Calculated properties

crystal; symmetry; system; functional; remark; result; measured
Hf₂IrPd; Cmcm, no. 63; -; PBEsol; -; theoretical band gap 0.00 eV; -
CrNPdW₂; P4/mmm, no. 123; -; PBEsol; -; density of states within about 0.4 eV of the Fermi level 0.893 states/eV per atom; -
Al₄As₃P; R3m, no. 160; V_Al[0] defect (site 1 of 4), simulation box of 32 atoms; LDA; -; theoretical gap between filled and empty levels 0.000 eV; -
TaWGe2Si2; P4/mmm; (110) surface, 4.6 Å film; r²SCAN; -; surface energy 1.89 J/m2; -
Cd₃S₅Se₃Zn₅; Pm, no. 6; I_Se defect (next to 3 Cd and 1 Zn), site fraction 1/6; PBEsol; -; substitution energy 1.47 eV; -
sillimanite (Al2SiO5); Pnma; Cr substituting for Al (6-fold site), 1 in 8; r²SCAN; -; substitution energy 2.38 eV; -
Sb₂Ti₅Zn(101) surface; I4/mcm, no. 140; 6.9 Å thick; HSE06; -; density of states within about 0.2 eV of the Fermi level 0.591 states/eV per atom; -
AlGaIn₂Sb₄; P4̄m2, no. 115; V_Sb[0] defect (next to 2 Ga and 2 In), simulation box of 32 atoms; r²SCAN; -; "mean outward shift of the defect site's first shell of neighbours -0.144 Å; largest shift of a host atom 0.693 Å"; -
AuO(001) surface; C2/c, no. 15; 7.7 Å thick; mBEEF; doubtful: it includes the strain energy of another functional's geometry; surface energy 1.06 J/m2; -
Sc3Rh2; -; (0001) film, about 11 Å thick, with Lu for the outermost Sc; PBEsol; -; "mean distance to the nearest neighbour 2.730 Å; height between the outermost atoms 9.403 Å; distance from a replaced site to the nearest atom of the rest of the film 2.799 Å"; -
Ru20CuRh11Pt8; P3m1; -; r2SCAN+rVV10; -; density of states within about 0.4 eV of the Fermi level 1.105 states/eV per atom; -
F₁₂MnTa₂; P1̄, no. 2; -; rVV10; doubtful; electron effective mass 3.34 m_e; -
Ni₄Pd(100) surface; C2/m, no. 12; 3.6 Å thick; PBEsol+SOC; -; "density of states within about 0.2 eV of the Fermi level 2.046 states/eV per atom; largest spin moment on one atom 0.802 μB; largest orbital moment on one atom, in size 0.113 μB"; -
InPd₇; Fm3̄m, no. 225; Zn_In defect, site fraction 1/4; HSE06; -; density of states within about 0.4 eV of the Fermi level 0.924 states/eV per atom; -
InNb₃; Pm3̄n, no. 223; Hf_Nb defect, site fraction 1/24; BLYP; doubtful: the cells may differ in a second way, such as a distortion that only some of them made, so their differences needn't come from the stated change; density of states within about 0.4 eV of the Fermi level 1.247 states/eV per atom; -
AlCr₄W; F4̄3m, no. 216; Co_Cr defect, site fraction 1/16; r²SCAN; -; substitution energy 0.35 eV; -
Ba₄SSe₃; R3̄m, no. 166; -; DD-PBE0; -; "theoretical widest gap near the Fermi level 3.321 eV; theoretical gap between filled and empty levels 3.321 eV"; -
C₄NTi₂Zr₃; Imm2, no. 44; -; PET-OMat-S (machine-learned potential); -; "shear modulus (Hill average) 154.7 GPa; Young's modulus (Hill average) 376.9 GPa; highest zone-centre vibration of the computed cell 664.0 cm⁻¹; energy of mixing from Ti5C4N and Zr5C4N in the Immm structure 69.62 meV/atom; Poisson's ratio (Hill average) 0.218; longitudinal speed of sound in a polycrystal 8.421 km/s"; -
GaIr₂Zn; P4/mmm, no. 123; Ga_Zn[0] defect, relative to the pure elements, supercell of 32 atoms; MACE-MPA-0 (machine-learned potential); -; formation energy -0.58 eV; -
2H-niobium disulfide; -; As_S defect, site fraction 1/16; r2SCAN+D3(BJ); -; substitution energy 1.94 eV; -
C₄Si₃; Imm2, no. 44; N_C defect (site 6 of 8), 12.5% N-doped; HSE06; -; density of states within about 0.4 eV of the Fermi level 0.038 states/eV per atom; -
zinc telluride; P6₄22, no. 181; As_Zn defect, site fraction 1/12; B1WC; doubtful: the run may have ended in a false, metastable or unconverged electronic or spin state; "theoretical widest gap near the Fermi level 0.387 eV; theoretical gap between filled and empty levels 0.000 eV; net spin moment of the cell 0.496 μB; largest spin moment on one atom 0.138 μB"; undoped ZnTe (zincblende, F-43m): band gap 2.28 eV (300 K)
Mo₅Ti₃(010) surface; C2/m, no. 12; 4.5 Å thick; r²SCAN; -; surface energy 2.58 J/m2; -
Cu₂Ge₂Np(100) surface; I4/mmm, no. 139; 4.0 Å thick; LDA; doubtful: it includes the strain energy of another functional's geometry; surface energy 1.71 J/m2; -
thortveitite (Sc2Si2O7); C2/m; Sb substituting for Sc, 25% Sb; PBEsol; -; "theoretical widest gap near the Fermi level 2.981 eV; theoretical gap between filled and empty levels 2.981 eV"; -
In2AsSb; Pm; Si substituting for Sb (site 3 of 3), 1 in 6; r²SCAN; -; substitution energy 1.24 eV; -
Hf4SSe6Te; P3m1; As substituting for Se (site 6 of 6), 1 in 24; rVV10; -; density of states within about 0.4 eV of the Fermi level 0.178 states/eV per atom; -
PoTi(101̄0) surface; P6₃/mmc, no. 194; 12.9 Å thick; MS1; -; density of states within about 0.2 eV of the Fermi level 0.851 states/eV per atom; -
SnGe12Si3; Pm; P substituting for Ge (site 12 of 12), 1 in 24; PBEsol; -; "lattice constant a 7.006 Å; lattice constant b 4.024 Å; lattice constant c 13.29 Å; mean distance from the doped site to its 4 nearest neighbours 2.468 Å; change in volume per atom 0.140 %"; -
Co₃Ti; -; (0001)-oriented film, about 8 Å thick, with platinum in place of the outermost titanium; BEEF-vdW; doubtful; "density of states within about 0.2 eV of the Fermi level 1.043 states/eV per atom; spin polarisation near the Fermi level -62.61 %; largest spin moment on one atom 1.555 μB"; -
Mg2Cd2S3Se; P4/mmm; -; r²SCAN; -; "elastic constant C44 43.44 GPa; Poisson's ratio (Hill average) 0.264; longitudinal speed of sound in a polycrystal 5.412 km/s; transverse speed of sound in a polycrystal 3.064 km/s; elastic Debye temperature 374.9 K"; -
Hf₃S₆Se₄Zr₂; P3m1, no. 156; Sc_Zr defect (next to 6 S), site fraction 1/6; PBEsol; doubtful; "net spin moment of the cell 0.000 μB; largest spin moment on one atom 0.000 μB"; -